Task: estimate the r2SCAN+rVV10 result for Cu2ZnSnTe2Se2 [C2].
Answer: mass density 5.92 g/cm³, E_compound − E_competing phases 36 meV/atom and energy of cohesion 3.32 eV per atom

Q: What does r2SCAN meta-GGA give for Cs₁₂Rb [Im3̄, cubic]?
A: The V/N is 122.9 Å^3/atom.

Q: What does HSE06 hybrid DFT give for cubic Pb₂ScTaO₆ [Fm3̄m, cubic]?
A: The formation enthalpy is -2.39 eV per atom.

Task: estimate the r2SCANh result for K₃B₅O₈(OH)₂ [Fdd2, orthorhombic] (remark: without LO-TO splitting).
Answer: highest phonon wavenumber at q = 0 (without LO–TO splitting) 2116 1/cm

Task: estimate the r2SCAN+rVV10 result for Y₅AuSe₄ [I4/m, tetragonal].
Answer: V/N 24.2 Å^3/atom

Task: estimate the the bands' velocities (r2SCAN, with PBEsol's spin-orbit correction) result for Ca2RhPtP2 [Pmc21].
Answer: plasma frequency ωp (r²SCAN, with any spin-orbit correction) 2.54 eV

Task: estimate the HSE06 hybrid DFT result for Sr3Ir2O9 [R-3c].
Answer: calculated Eg 2.24 eV

Task: estimate the r2SCAN meta-GGA result for the (101̄4) facet of RhBO₃ [R3̄c, rhombohedral].
Answer: ionization energy 6.33 eV

Task: estimate the r2SCAN meta-GGA result for HfNbP [P6̄2m, hexagonal].
Answer: calculated Eg 0.00 eV

Task: estimate the r2SCAN meta-GGA result for Hf₂Ta₂Al₃ [P6/mmm, hexagonal].
Answer: formation enthalpy -0.41 eV per atom

As measured, ZrO2 (phase not stated) has a formation enthalpy of -1100.6 kJ/mol (298 K).
Task: estimate the HSE06 hybrid DFT result for t-ZrO₂.
Answer: formation enthalpy -3.57 eV per atom

Q: What does r2SCAN meta-GGA give for the (0001) facet of Nb₂Ni₃Ga [P6₃/mmc, hexagonal]?
A: The surface energy per unit area is 2.17 J m⁻².